First-principles data

δ-Al3Ni2, Pb at the Al position (PbAl) (11-fold site), substitution level 1/18 by LDA (remark: doubtful: it includes the strain energy of another functional's geometry) → substitutional energy 1.73 eV
Al5Si (P-62m) by r²SCAN+rVV10 → density of electronic states g(E) within roughly 0.2 eV on either side of the Fermi level 0.417 states/eV per atom
MgTiO3 (P-1), (100) surface, 5.0 Å film by MACE-MPA-0 (machine-learned potential) → surface energy 0.80 J/m^2
AsB6P2Sb3 (P3m1), neutral Sb interstitial (Sb_i), pure-element reservoirs, 48-atom supercell by HSE06 (remark: doubtful: it includes the strain energy of another functional's geometry) → formation energy 7.29 eV
Ag4BaMg4Sr3 (Amm2) by r2SCAN → mean atomic volume 29.2 A^3/atom
B8 barium monoxide, W at the Ba position (WBa), substitution level 1/18 by PBEsol (remark: doubtful: the moment doesn't fit the electron count, so bands are partly filled on this k-mesh) → net μ_spin per cell 2.5 μB, maximum local spin moment 0.713 μB
AlMg2NaS4(100) surface (I-42m), thickness t = 6.0 Å by WC → ionisation energy 5.45 eV
tin sesquisulfide, Cl at the S position (ClS) (2-fold site) in a sheet, substitution level 1/18 by HSE06 → computed max. energy gap near E_F 1.487 eV, computed electronic gap between occupied and empty levels 0.000 eV
AgHf2S4 (Fd-3m) by r2SCAN → density of electronic states g(E) within roughly 0.4 eV on either side of the Fermi level 0.373 states/eV per atom
half-Heusler GePtTi (F-43m), Cr at the Ti position (CrTi), dopant: Cr, 12.5% by LDA → net μ_spin per cell 2 μB, maximum local spin moment 2.279 μB
Cd2Cs3Pb2Rb (Pm), neutral Pb monovacancy (VPb) (site 2 of 2), supercell of 32 atoms by HSE06 → computed max. energy gap near E_F 0.367 eV
4H-cadmium(II) bromide, 2D sheet, 1L nanosheet by HSE12s → m_e* 0.36 mₑ